First-principles data

formula  space group  lab value  theory  result
KZnP (potassium zinc phosphide)  P63/mmc  -  an optimally tuned hybrid (PBE-based, with a spin-orbit correction)  computed lowest direct band gap minus fundamental band gap from the optimally tuned hybrid 0.00 eV
rock-salt ZnS  Fm-3m  ZnS (sphalerite, F-43m): band gap = 3.6 eV (at Γ)  HSE06  computed electronic band gap 0.73 eV
langasite-type Sr3Ga3TaSi2O14  -  density = 5.12 g/cm³ (langasite type, single crystal, 298 K)  HSE06  computed minimum direct energy gap 5.90 eV; mass density 5.08 g/cc; decomposition energy (negative if stable) -14 meV per atom
ZnC4H2O4·2H2O  Cc  -  r2SCAN+rVV10  mass density 2.36 g/cc; decomposition energy (negative if stable) 137 meV per atom; cohesive energy E_c 4.65 eV per atom